Calculated properties

## lanthanum nickel silicide (La3Ni4Si4) (Immm), r2SCAN structure, axes a < b < c
r²SCAN with spin–orbit coupling results
specific Sharvin conductance, (111) plane: 0.504 ×10¹⁵ S/m²

## Lu6Ni2Sn (Immm), r2SCAN structure, axes a < b < c
LAK results
specific Sharvin conductance, (001) plane: 0.140 ×10¹⁵ S/m²
specific Sharvin conductance, (100) plane: 0.168 ×10¹⁵ S/m²
specific Sharvin conductance, (010) plane: 0.152 ×10¹⁵ S/m²
specific Sharvin conductance, (110) plane: 0.165 ×10¹⁵ S/m²
specific Sharvin conductance, (101) plane: 0.161 ×10¹⁵ S/m²
specific Sharvin conductance, (011) plane: 0.146 ×10¹⁵ S/m²

## titanium gold hydride (Ti3AuH3) (Pm-3n), r2SCAN structure
LAK results
specific Sharvin conductance, (001) plane: 0.413 ×10¹⁵ S/m²
specific Sharvin conductance, (110) plane: 0.416 ×10¹⁵ S/m²
specific Sharvin conductance, (111) plane: 0.435 ×10¹⁵ S/m²

## intermetallic Ca7Ni4Sn13 (P4/m), r2SCAN structure
LAK results
specific Sharvin conductance, (001) plane: 0.372 ×10¹⁵ S/m²
specific Sharvin conductance, (100) plane: 0.179 ×10¹⁵ S/m²
specific Sharvin conductance, (110) plane: 0.181 ×10¹⁵ S/m²
specific Sharvin conductance, (101) plane: 0.355 ×10¹⁵ S/m²
specific Sharvin conductance, (111) plane: 0.340 ×10¹⁵ S/m²